First-principles data

With rev-vdW-DF2, we obtain for the band of the Ge-B stretch of BH2 bonded to Ge and Si (mixed with the wag of BH2 bonded to Ge and Si; bend of SiH bonded to B and two Si; the higher in wavenumber of 2 such; one mode per cell) at the reacting site after the step BH3(g) → BH2* + H* (at the two atoms of one dimer (bare Si and bare Ge)) on Si (001) (2×1 phase, H-capped elsewhere) (2.4 nm² surface cell) (remark: not checked against measurements; other bonds also changed, which the equation doesn't show; the product may have lower forms) an infrared intensity (per cell, field normal to the surface) of 0.5 km/mol.

With PBEsol, we obtain for the band of the rock of CH3 bonded to Ga (mixed with the rock of CH3 bonded to Al; 2 modes per cell) at the reacting site before the step AlMe2* → AlMe* + Me* (earlier: AlMe3 monomer dissociates at its bond to Me) on bare amorphous InGaZnO4 (1.2 nm² surface cell) (remark: not checked against measurements; one small patch, and a learned potential made the glass; rough, from few k-points) an infrared intensity (per cell, summed over both in-plane directions) of 99 km/mol.

With r²SCAN+rVV10, we obtain for the band of the C-H stretch of CH3 bonded to Si (the lower in wavenumber of 2 such; one mode per cell) at the reacting site after the step SiMe3* → SiMe2* + Me* (earlier: SiMe3(NMe2) dissociates at its bond to NMe2) on pristine Ru(0001) (1.0 nm² surface cell) (remark: not checked against measurements; the product may have lower forms) an infrared intensity (per cell, field normal to the surface) of 0.0 km/mol.

With rev-vdW-DF2, we obtain for the band of the symmetric Ta-Cl stretch of Cl bonded to Ir and Ta (one mode per cell) at the reacting site after the step TaCl5 → TaCl4* + Cl* on pristine Ir(111) (1.0 nm² surface cell) (remark: not checked against measurements; the product may have lower forms) an infrared intensity (per cell, field normal to the surface) of 0.8 km/mol.